formula; symmetry; method; polycrystalline longitudinal elastic wave velocity v_l [km s⁻¹]; polycrystalline shear wave velocity [km s⁻¹]; Θ_D (elastic) [K]
cubic Sr-Pt-Pd compound Sr2PtPd; #225; PET-OMAD-S (machine-learned potential); 3.179; 1.635; 189.3
vacancy-ordered double perovskite RuCs2Br6; -; SevenNet-l3i5 (machine-learned potential); 1.907; 1.047; 104.3
monoclinic La-Ni-Pt-Zn compound La4NiPt3Zn2; #8; PBEsol; 3.613; 1.644; 198.5
cubic Sr-Au compound SrAu5; #216; PET-OMAD-S (machine-learned potential); 3.192; 1.455; 180.6